Crystal; Space group; System; Method; Remark; Result
GaTeSiAs; -; free-standing 2D crystal, two layers, turned 180°, Te over As; PBEsol+D3(BJ); doubtful; EA 4.60 eV
CaAsH; R3m; -; RPA@r2SCAN; -; E_f -0.74 eV per atom
Ba2AgIrS4; #38; 2 + 2 superlattice; LDA; -; volume per atom 24.1 A^3/atom
MgCoNiIn; #216; -; PBEsol; -; E_f -0.07 eV per atom
MgAl2Se2S2; #5; 1 + 1 superlattice; HSE06; -; E_f -1.23 eV per atom
Zn2HfSnO6; #146; 2 + 2 superlattice; MS-B86bl; doubtful: it includes the strain energy of another functional's geometry; E_f -1.95 eV per atom
Sc2Ag2Cu2InGa; #115; 1 + 1 superlattice; PET-MAD-S 1.6 (machine-learned potential); -; volume per atom 16.9 A^3/atom
ScAuCd; #123; -; r2SCAN; -; N(E) within ~0.4 eV of EF 0.480 states/eV per atom
antiperovskite Sc3InC; Pm-3m; -; SCAN; -; calculated Eg 0.00 eV
Au8CuAgIn2; #51; 2 + 2 superlattice; HSE06; -; volume per atom 17.8 A^3/atom
W4Ni; #87; -; r2SCAN; doubtful: it includes the strain energy of another functional's geometry; E_f 0.24 eV per atom
GaAlSeS; P3m1; -; r2SCAN+D3(BJ); -; orientationally averaged effective hole mass (harmonic average) 0.504 mₑ